H/Ge(001)-(2×1), H-covered everywhere but the reaction site, reaction CH3* + H* → CH4(g) (recombinative desorption) at the two atoms of one dimer (Ge-CH3 and Sn-H), slab model with a 2.56 nm² lateral cell
functional: transition-state theory on RPBE//r2SCAN+rVV10
remark: r2SCAN+rVV10 missed its lab check on barriers; the surface rearranged as it relaxed
log10 k (k in s⁻¹) at 300 °C: -2.2
log10 k (k in s⁻¹) at 400 °C: 0.1
log10 k (k in s⁻¹) at 500 °C: 1.9

amorphous In-Ga-Zn oxide (In:Ga:Zn = 2:1:3), O atom (bonded to 1 In and 3 Zn; 2.50 Å from the defect) at interstitial H (charge -1; as a hydroxyl; nearest metals Zn at 2.3 Å, In at 2.5 Å, Zn at 2.6 Å, In at 2.8 Å and In at 2.8 Å)
functional: HSE06 on r2SCAN geometries
remark: such values missed their lab check; a learned potential made the glass; it may ionize in a larger cell; metals trap two of the electrons, and in HSE06 such forms are almost never as stable as charge +1
C_Q (e²qQ/h) of ¹⁷O: 2.63 MHz

Si(100)-2×1 fully covered by F-Si-Si-F dimers, one impact of a neutral 25 eV Ne atom, 0° incidence (along the normal), aimed 0.1 Å from the top Si atom, passing an F 1.5 Å above the top at 0.59 Å and an Si at the top at 0.10 Å, slab temperature 0 K
functional: r2SCAN+rVV10 on r2SCAN geometries
remark: not checked against measurements; one trajectory, not a mean
permanent energy change of the relaxed substrate and any sputtered or scattered species at rest, referenced to the unbombarded substrate and free projectile: 3.23 eV

oxidation of the Si-Si bond in the Si(OH)₃-Si(OH)₃ cluster (a model for silicon) by H₂O₂ in aqueous medium, extra explicit H2O: 3, etchant: 1 mol/L, reaction type: multistep oxidation
functional: PBE0-D3(BJ)/SMD//B3LYP-D4
remark: this method missed its lab check
Δ‡G at 25 °C (greatest increase from the reactants or any preceding local minimum): 73.1 kJ mol⁻¹
lg(k/s⁻¹) per bond from Eyring theory at 25 °C and c(etchant) = 1 mol/L: 0.0

individual Sr atom on free-standing graphene with a pore-6 defect (six atoms of one ring removed), its 6 edge atoms each decorated with a single F, at the saddle point for penetration through the sheet
functional: r2SCAN+rVV10
out-of-plane distance from the center plane of the sheet: 1.01 angstrom
Bader effective charge of Sr, positive for electron loss: 1.68 e
Hirshfeld atomic spin moment, Sr: 0.00 μB
M_tot: 0.0 μB
shortest Sr–F interatomic distance: 2.25 angstrom
shortest Sr–C interatomic distance: 2.62 angstrom

fluorine incorporated in place of oxygen in an amorphous oxide of In, Ga and Zn in the atomic ratio 3:1:2, on a host O site, original nearest neighbours Zn (1.96 Å), Zn (2.05 Å), In (2.11 Å) and In (2.31 Å)
functional: HSE06 (relaxed in HSE06)
remark: a learned potential made the glass; not checked against measurements; one site in one model
Fermi level, counted upwards from the conduction band minimum, at which the ion takes two electrons and parts into a neutral O vacancy and a distant ion (charge +1): 0.92 eV

TiAlN₂ (titanium aluminum nitride) [I4₁/amd], interstitial B diffusion, in-plane (001) diffusion, fastest direction, B kicking out N, 1 bar B₂H₆ / 1 bar H₂, dilute-solution limit without compound formation
functional: RPBE + harmonic transition-state theory on rescaled r2SCAN geometries and vibrations
remark: not checked against measurements
log₁₀ of the permeability Φ (atoms m⁻¹ s⁻¹) at 100 °C: -52.2
log₁₀ of the permeability Φ (atoms m⁻¹ s⁻¹) at 400 °C: -16.7
log₁₀ of the permeability Φ (atoms m⁻¹ s⁻¹) at 800 °C: 0.1

α-gallium nitride, Ca on the Ga site, charge +1, spin 1, about Cs symmetry, nucleus: Ga with 4 N at 1.93 to 1.95 Å, 3.4 Å from the atom with the most spin, mean of 2 alike
functional: HSE06
e²qQ/h for ⁶⁹Ga: -4.32 MHz
EFG asymmetry parameter η: 0.32
local spin population from Voronoi analysis: -0.003 electrons
s-orbital spin population in the atom's PAW sphere: -0.001 electrons
p contribution to the site's PAW-sphere spin magnetisation: -0.002 electrons
d contribution to the site's PAW-sphere spin magnetisation: 0.001 electrons

antiferrodistortive strontium titanate, Mo on the Ti site, charge +1, spin 1/2, about C1 symmetry, nucleus: O with 1 Ti at 1.91 Å, 1 Mo at 2.02 Å and 2 Sr at 2.71 to 2.74 Å, 2.02 Å from the atom with the most spin
functional: DD-PBE0 on HSE06 geometries
remark: some of the distortion may be the host's own
a_iso(¹⁷O): 2.20 MHz
axial component of the ¹⁷O hyperfine tensor, (A∥ − A_iso)/2: -4.01 MHz
oxygen-17 quadrupole coupling constant (QCC): -1.65 MHz
local spin population from Voronoi analysis: 0.036 electrons

tungsten carbide [P6̄m2], structure type WC, [0001] tensile test at a constant 8 GPa confining pressure, otherwise relaxed, stress and strain zeroed after hydrostatic loading
functional: r2SCAN
remark: past the first instability in r2SCAN
min. W-C distance at max. stress (neighbors defined at zero strain): 2.41 angstrom
maximum W–C bond length at peak stress (bonds as defined in the unstrained crystal): 2.41 angstrom

amorphous InGaO_x (In/Ga = 1/5), O atom (bonded to 2 In and 2 Ga; 3.53 Å from the defect) at an O vacancy (charge +2; the missing O was bonded to 1 In and 2 Ga; nearest metals Ga at 1.9 Å, In at 2.2 Å, Ga at 2.3 Å, Ga at 3.2 Å and Ga at 3.3 Å)
functional: HSE06 on r2SCAN geometries
remark: such values missed their lab check; a learned potential made the glass
C_Q (e²qQ/h) of ¹⁷O: 3.30 MHz

zirconium diboride [P6/mmm], vacancy-mediated Pt diffusion, occupying the Zr lattice site, associated with a missing Zr atom
functional: PBEsol on r2SCAN geometries
remark: not checked against measurements; an upper bound; activation energies built on it missed their lab check
Em in the (001) plane: 4.66 eV
E_saddle,max (solute hops) − E_min (solute–vacancy pair): 1.33 eV

aqueous-phase hydrolysis of the Si-O linkage by water in the Si(OH)₂F-OSi(OH)₃ cluster representing SiO₂, no explicit water beyond the model, etchant concentration 1 mol·L⁻¹, associative mechanism
functional: LC-ωPBE-D3(BJ)/SMD//B3LYP-D4
remark: this method missed its lab check
ΔG(separated reactants → reactant complex) at 25 °C: 5.6 kJ mol⁻¹
Gibbs free energy of the first transition state (Si-O bond formation) relative to the separated reactants at 25 °C: 46.1 kJ mol⁻¹
Gibbs free energy change for forming the intermediate adduct from the separated reactants at 25 °C: 40.7 kJ mol⁻¹
Gibbs energy of the Si–O cleavage/H-transfer transition state TS2 at 25 °C relative to the reactants at infinite separation: 132.0 kJ mol⁻¹
G(product complex) − G(separated reactants) at 25 °C: 32.8 kJ mol⁻¹

Au [Fm-3m], Hf migration by the vacancy mechanism, on Au's site, paired with a vacancy of Au
functional: RPBE on r2SCAN geometries
remark: not checked against measurements
migration energy for three-dimensional diffusion: 1.38 eV
E_saddle,max (solute hops) − E_min (solute–vacancy pair): 1.38 eV
solute–vacancy binding energy (positive = attractive): 0.07 eV

titanium disilicide [Cmcm], C49 structure, axes a < c < b, shear on (010) along [001], all other stresses relaxed
functional: r2SCAN
stored elastic energy under 18.5% shear deformation: 166.2 meV per atom
stored elastic energy under 19.2% shear deformation: 177.5 meV per atom
stored elastic energy under 20.1% shear deformation: 190.1 meV per atom
stored elastic energy under 21% shear deformation: 202.6 meV per atom

4H-silicon carbide, C self-interstitial next to a C self-interstitial, total spin moment of 0 μB in the +2 charge state and 1 μB in the +1 charge state
functional: HISS
remark: such values missed their lab check
emission FWHM at 0 K for electron capture in charge state +2: 0.66 eV

zinc-blende GaAs [F-43m], Be on Ga's site next to O on As's site, in its lowest form at each charge
functional: DD-r2SCAN
lowest eigenvalue of the elastic dipole tensor in charge state 0 (positive for lattice expansion): -16.0 eV
P2 (q = 0), elastic dipole tensor eigenvalue with P1 ≤ P2 ≤ P3 (positive for expansion): -16.0 eV
maximum eigenvalue of the elastic dipole tensor Pij for q = 0 (positive = expansive): -2.8 eV

NF₃ on the bare Cu₂O(111) surface, coverage 0.81 per nm², reacted: split into NO (with O from the surface, unbound) and 3 × F (on Cu), 3 F-N bonds opened
functional: ωB97M-V//r2SCAN+rVV10
remark: not checked against measurements; other products may be lower
reactive adsorption energy from the gas (negative if exothermic): -1.70 eV

amorphous ZrF4, reaction Zr(C2H5)4* → Zr vacancy + Zr(C2H5)4(g) at a top Zr atom (originally bonded to 6 F), 1.39 nm² cell
functional: r2SCAN+rVV10
remark: not checked against measurements; one site of one small amorphous model
desorption energy (E_des) of the etch product: 2.40 eV

hydroxyl-covered monoclinic HfO₂(001) with a bridging OH density of 7.6 × 10¹⁴ cm⁻², F atom (bonded to N; one of 3 alike) of intact adsorbed NF3, at a coverage of 0.95/nm²
functional: HSE06 ΔSCF on r2SCAN+rVV10 geometries
remark: its lab check passed, but had no case like this; at best metastable, as a reacted form is lower; less sure, as electrons probably drifted into a level that the hole pulls down
F 1s binding energy (referenced to the vacuum level of the adsorbate-free surface, calibrated to one measured line): 693.82 eV

amorphous In-Ga-Zn oxide (In:Ga:Zn = 1:3:6), O atom (bonded to 1 In, 1 Ga and 2 Zn; to 1 In, 1 Ga and 1 Zn without the defect; 3.41 Å from the defect) at an O vacancy (charge 0; the missing O was bonded to 1 In, 1 Ga and 2 Zn; nearest metals In at 1.6 Å, Ga at 1.9 Å, Zn at 2.1 Å, Zn at 2.1 Å and Zn at 3.5 Å)
functional: HSE06 on r2SCAN geometries
remark: such values missed their lab check; a learned potential made the glass
C_Q (e²qQ/h) of ¹⁷O: 3.73 MHz

β-silicon nitride [P6₃/m], Ta interstitial defect, μ_tot(q = -1) = 0 μB, μ_tot(q = -2) = 1 μB, q = -1 in a metastable atomic configuration
functional: HISS
remark: one charge is never the lowest (negative U); a lower electronic state was found; the same atoms are lower as another defect; such values missed their lab check
emission FWHM at 0 K for electron capture in charge state -1: 0.49 eV
photoluminescence linewidth at 0 K for recombination of a valence-band hole with the defect in charge state -2: 0.50 eV

bixbyite indium oxide [Ia3̄], Ga on the In site next to Mo on the In site, charge +2, spin 1/2, on the In site with 6 O at a mean 2.19 Å and the In site with 6 O at a mean 2.19 Å, about C1 symmetry, nucleus: O with 1 Mo at 1.94 Å and 3 In at 2.25 to 2.36 Å, 1.94 Å from the atom with the most spin
functional: DD-PBE0 on HSE06 geometries
a_iso(¹⁷O): -2.75 MHz
axial component of the ¹⁷O hyperfine tensor, (A∥ − A_iso)/2: -7.52 MHz
oxygen-17 quadrupole coupling constant (QCC): 2.13 MHz
local spin population from Voronoi analysis: 0.047 electrons

wurtzite GaN co-doped with Be (25% of cation sites) and Ge (25% of cation sites), no applied stress, one quasirandom Ga₂₄Be₁₂Ge₁₂N₄₈ supercell, single-domain homogeneous reversal by way of the h-BN-type structure
functional: PBEsol
remark: not checked against measurements
ΔEsw (switching barrier): 438.7 meV per formula unit
relative energy of the reversed state (initial state = 0, dopants not redistributed): 7.5 meV per formula unit
½ΔP on switching, c-axis component: 142.7 μC cm⁻²

4H-SiC with SiO₂ films on its polar faces, O atom (bonded to 2 Si at 1.63 to 1.66 Å with an angle of 164°; 3.5 Å from the defect's centre; 1.0 Å into the amorphous SiO2 from the interface at the Si face (0001) of 4H-SiC) at an O vacancy with added F (charge 0; spin moment 1 μB; 1.0 Å into the amorphous SiO2 from the interface at the Si face (0001) of 4H-SiC) in a stack
functional: r2SCAN ΔSCF on HSE06 geometries
remark: atoms' shifts narrowly missed their lab check; one small model of the interface; the mean of any spin-split line
ΔBE (O 1s, same atom, with defect minus without): 0.05 eV

β-gallium oxide [C2/m], Be on the Ga site next to Cl on the O site, global-minimum configuration found for each charge state
functional: DD-r2SCAN
remark: not checked against measurements
(0/1+) defect level above the top of the valence band: 1.23 eV
rate of change with pressure of ET − EV for the (+1/0) level: -16 meV/GPa
pressure coefficient of EC − ε(+1/0): 61 meV/GPa

missing O atom near the interface of an Al₂SiO₅ film on GaN(0001), 3.7 Angstrom into the amorphous Al₂SiO₅ layer from interface 2, the N-face (0001̄) GaN/Al₂SiO₅ interface, site bonded to 1 Al, 1 Si
functional: HSE06
remark: one site in one model; includes a wider rearrangement of the stack; not converged with the cell's size; a lower structure may be missing; this method missed its lab check
U_eff (q = +1): -0.91 eV

a-InGaZnO (In:Ga:Zn = 3:2:1), In atom (bonded to 6 O; 2.62 Å from the defect) at interstitial H (charge -1; as H on metal; nearest metals In at 1.8 Å, Ga at 1.9 Å, Ga at 2.3 Å, In at 2.6 Å and Ga at 3.7 Å)
functional: LAK on r2SCAN geometries
remark: such values missed their lab check, which had only other elements; a learned potential made the glass; usually not the lowest form at this charge; includes a lasting rearrangement of the glass
¹¹⁵In nuclear quadrupole coupling constant (C_Q): -77 MHz

solid In2(C7H16NO2)2(Me)4 (C7H16NO2 has SMILES COCCNCC(C)(C)[O-]), molecular solid, P1̄, 2 f.u. per primitive cell, assumed isostructural with the aluminum analogue
functional: rev-vdW-DF2
⟨In–O⟩: 2.236 angstrom
⟨In–C⟩: 2.181 angstrom
⟨In–N⟩: 2.522 angstrom
shortest intermolecular H···H distance: 2.19 angstrom
min. intermol. C-H dist.: 2.88 angstrom
min. intermol. O-H dist.: 2.63 angstrom

Ag diffusion along the coincidence interface of Cu(111) with two sheets of graphene, matched at 12:13 surface cells, rotated by 16.1°, graphene strained by -1.5% and -1.5%
functional: RPBE+D4
remark: the same calculation in r2SCAN missed its lab check; an idealized interface; its electronic state is unsure; its dispersion energy is unsure
segregation energy relative to the most stable site in bulk Cu (negative = favourable): -0.64 eV

gallium phosphide [F4̄3m], Ni interstitial at the Ga-core 90° Shockley partial dislocation, Burgers vector 1/6⟨112⟩, line along ⟨110⟩, glide plane (111), core structure: glide set, with the double-period reconstruction, one defect per 15.4 Å of line
functional: HSE06 on r2SCAN geometries
remark: not checked against measurements; includes the potential of a charged line, which depends on the cell
core-site defect level (+2/+1) above bulk Ev: 0.83 eV
core-site defect level (+1/0) above bulk Ev: 1.48 eV

a-InGaZnO (In:Ga:Zn = 1:1:2), O atom (bonded to 1 In, 1 Ga and 2 Zn; 3.87 Å from the defect) at an O vacancy (charge +2; the missing O was bonded to 4 In; nearest metals In at 2.3 Å, In at 2.4 Å, In at 2.4 Å, Zn at 2.8 Å and In at 3.3 Å)
functional: r2SCAN
remark: not checked against measurements; a learned potential made the glass; includes a lasting rearrangement of the glass; without the cell's charged background, about 0.2 eV higher per unit of positive charge; with the core hole its sign may differ
O 1s BE shift (initial state only) vs. mean O BE of the defect-free film: -0.08 eV
defect-induced initial-state shift in the O 1s binding energy of the same atom: -0.20 eV